DFT results

Nd3TaO4Cl6 (P6_3/m) by r2SCAN+rVV10 => density 5.40 g/cm³, energy above competing phases 13 meV/atom
MoGa2 (Cmcm), (010) surface by DFT (r2SCAN) => work function 4.28 eV
MnAlCl6 (C2), (13-1) surface by r2SCAN+rVV10 => surface energy 0.26 J/m2
Hf3Pd3Al2 (Cmcm), (114) surface by DFT (r2SCAN) => work function 4.24 eV
silicon monotelluride (Pnma) by r2SCAN+D4 => shear modulus 13 GPa, Young's modulus 33 GPa
Hf14ZrMoO32 (P1) by hybrid DFT (HSE06) => calculated band gap 3.25 eV
SnSeS (P21/c) by r2SCAN+rVV10 => bulk modulus 14 GPa
L21 AgAuZn2 by DFT (r2SCAN) => density 11.64 g/cm³, energy above competing phases -4 meV/atom, cohesive energy 2.45 eV/atom, states at Fermi level 0.23 per eV per atom
AgAuTe (C2/m) by DFT (r2SCAN) => calculated band gap 0.00 eV
Sr2Bi2S5 (P-3m1) by hybrid DFT (HSE06) => calculated least direct gap 1.78 eV
K2Hf3Se6 (C2/m) by DFT (r2SCAN) => net magnetic moment 0.00 μB/atom
(100) W3Mn3C surface (Fd-3m) by DFT (r2SCAN) => surface energy 3.06 J/m2
Lu2Mn3Si5 (P4/mnc) by DFT (r2SCAN) => density 7.33 g/cm³, energy above competing phases -15 meV/atom, cohesive energy 4.73 eV/atom, states at Fermi level 0.44 per eV per atom
NaBa3SbO6 (R-3c) by DFT (r2SCAN) => density 5.94 g/cm³, energy above competing phases -104 meV/atom, cohesive energy 4.96 eV/atom
Sr-åkermanite (Sr2MgSi2O7) (P-421m) by DFT (r2SCAN) => formation energy -3.25 eV/atom; vs expt.: formation enthalpy = -921.74 kcal/mol (298 K)
Ti4C3Bi (P6_3/mmc) by DFT (r2SCAN) => formation energy -0.78 eV/atom
Zr4NiP (I422) by DFT (r2SCAN) => shear modulus 51 GPa, Young's modulus 135 GPa
stannite silver zinc tin sulfide by hybrid DFT (HSE06) => net magnetic moment 0.00 μB/atom
Cu2MgIn2S5 (C222) by DFT (r2SCAN) => volume 21.5 Å³/atom
CaZn4Te5 (P3m1) by r2SCAN+rVV10 => volume 30.7 Å³/atom
Nd6OsTe2 (P-62m) by DFT (r2SCAN) => bulk modulus 57 GPa
Ca3SnV4(PO4)8 (Cm) by r2SCAN+U => volume 12.2 Å³/atom
cubic barium titanium oxide (Pm-3m) by r2SCAN+rVV10 => density 6.13 g/cm³, energy above competing phases 5 meV/atom, cohesive energy 6.62 eV/atom; vs expt.: density = 6.02 g/cm³ (cubic)
(110) Er2Rh3Ga5 surface (Ibam) by DFT (r2SCAN) => surface energy 1.49 J/m2
Na2AgSb (Cmcm) by DFT (r2SCAN) => Debye mean of the sound speeds 2.14 km/s, highest sound speed in any direction 3.99 km/s, lowest sound speed in any direction 1.48 km/s, acoustic impedance of a polycrystal 14.8 MRayl, least lattice thermal conductivity at 300 K by Cahill's model 0.45 W/(m K)
AgCd2GaS4 (P2) by DFT (r2SCAN) => density 4.70 g/cm³, energy above competing phases 33 meV/atom, cohesive energy 3.14 eV/atom; vs expt.: AgCd2GaS4 (orthorhombic): density = 4.7557 g/cm³ (from X-ray cell)
Cu2SnSe2S (Cc), spin polarisation off by DFT (r2SCAN) => formation energy -0.37 eV/atom
CeAuSb2 (P4/nmm) by r2SCAN+rVV10 => formation energy -0.79 eV/atom
MoAl5 (P6_322) by DFT (r2SCAN) => bulk modulus 133 GPa
SrCrTeO6 (C2) by r2SCAN+U => net magnetic moment 0.00 μB/atom
(312) Fe7Co4Ga surface (Cmmm) by DFT (r2SCAN) => work function 4.86 eV
Ag7CuZn16B8O32 (I-42m) by r2SCANh => volume 10.2 Å³/atom